Computed values

At the r2SCAN+U+V (U and V by linear response) level, Sr2CrOsO6 (space group R-3) (element: Cr) shows a largest moment of an atom by r2SCAN+U+V of 2.41 μB.